Within PW91, the (11-20) surface of SnGe2SeTe2 in P3m1 (8.4 Å film) is found to have an electron affinity of 4.1 eV.
Li2SbNbO6 in R3 was studied in MS2, where its calculated largest energy gap near the Fermi level equals 3.154 eV and its calculated gap between the highest occupied and lowest unoccupied levels equals 3.154 eV.
The (010) surface of Ru3NiPt2Al6 in Cmmm (6.4 Å film) was studied in PBEsol (remark: doubtful), where its density of electronic states g(E) within roughly 0.2 eV on either side of the Fermi level equals 0.461 states/eV per atom.
Within LDA (VWN), the point defect Hf_Zr in ordered Zr0.5Ti0.5N in R-3m, rhombohedral (Hf doping level: 25%) is found to have a density of electronic states g(E) within roughly 0.4 eV on either side of the Fermi level of 0.364 states/eV per atom.
C substituting for N (site 6 of 8) in Zn4Si3GeN8 in P1 (1 in 16) was studied in mBJ, where its total magnetization of the cell equals 1 Bohr magnetons and its maximum local spin moment equals 0.359 Bohr magnetons.
MgZnSiGeO6 in R3, rhombohedral was studied in PBE+D3, where its ΔEf equals -2.3 eV atom⁻¹.
The (001) surface of rutile GeO2 in P42/mnm (8.7 Å film) was studied in PBEsol, where its average distance from each atom to its closest neighbor equals 1.821 Å, its geometric slab thickness excluding atomic radii equals 7.572 Å and its separation of the closest pair of atoms equals 1.795 Å.
Within PBEsol, the point defect Se_N (next to 1 Si) in ZrGe3Si2N8 in R-3m, rhombohedral (1 out of 16) is found to have a substitution energy of 3.7 eV.